{"compound": "antipolar Pbca phase of HfO2 with 6.25% Si substitution on the cation sublattice", "system": "epitaxially strained to the (111) plane of the polar phase at -2% biaxial strain, in its own lowest-energy orientation, single Hf30Si2O64 SQS", "method": "r2SCAN+rVV10", "cell volume per cation [Å3]": 31.92, "mean of the two in-plane normal stresses (positive in tension) [GPa]": -5.8}
{"compound": "polar Pca2₁ orthorhombic ZrO2", "system": "(101) film, biaxial in-plane strain of +3%", "method": "r2SCAN+rVV10", "cell volume per cation [Å3]": 35.08, "d_polar, anion average, referenced to fluorite sites [Å]": 0.238, "mean of the two in-plane normal stresses (positive in tension) [GPa]": 8.8}
{"compound": "B-doped wurtzite Al0.75Sc0.25N with B on 8.33% of cation sites", "system": "σ = 0, Al32Sc12B4N48 SQS (one configuration), homogeneous P reversal, wurtzite → h-BN-like → inverted wurtzite", "method": "r2SCAN+rVV10", "volume per cation site at the transition state [Å3]": 21.06, "c/a at the transition state": 1.306, "calculated band gap Eg (at the transition state) [eV]": 2.2}
{"compound": "polar orthorhombic (Pca21) HfO2 with Al on 6.25% of the cation sites and compensating vacancies on 1.56% of the O sites", "system": "uniform switching through the tetragonal structure, (001) film, ε_biax = +1%, one quasirandom Hf30Al2O63 cell", "method": "r2SCAN+rVV10", "remark": "the tetragonal structure is no minimum here, so the path may pass by others", "volume per cation site at the transition state [Å3]": 33.53, "calculated band gap Eg (at the transition state) [eV]": 4.2}
{"compound": "polar orthorhombic (Pca21) Hf0.5Zr0.5O2 with Sc on 12.5% of the cation sites and Nb on 12.5% of the cation sites", "system": "fully relaxed, one Hf12Zr12Sc4Nb4O64 SQS, uniform switching through the tetragonal P4_2/nmc structure", "method": "r2SCAN+rVV10", "volume per cation site at the transition state [Å3]": 33.27, "calculated band gap Eg (at the transition state) [eV]": 3.7}
{"compound": "wurtzite-type Zn0.67Mg0.33O containing Sn at 4.17% of cation sites and charge-balancing cation vacancies at 4.17% of cation sites", "system": "zero stress, one Zn28Mg16Sn2O48 special quasirandom structure (SQS)", "method": "r2SCAN+rVV10", "cell volume per cation [Å3]": 23.35, "lattice constant ratio (c/a)": 1.511, "average internal structural parameter u": 0.4102}
{"compound": "Pca2₁ ZrO2 with 6.25% Al on cation sites and 3.12% F on anion sites", "system": "σ = 0, Zr30Al2O62F2 SQS (one configuration), lowest path found for P reversal of 32 f.u., no constraint on the path", "method": "r2SCAN+rVV10", "volume per cation site at the transition state [Å3]": 33.92, "calculated band gap Eg (at the transition state) [eV]": 4.4}
{"compound": "Sc-doped wurtzite GaN with Sc on 33.3% of cation sites", "system": "(0001) growth plane, -2% biaxial strain, disorder represented by a single quasi-random Ga32Sc16N48 supercell", "method": "r2SCAN+rVV10", "cell volume per cation [Å3]": 23.97, "lattice constant ratio (c/a)": 1.638, "average internal structural parameter u": 0.3776, "mean of the two in-plane normal stresses (positive in tension) [GPa]": -6.3}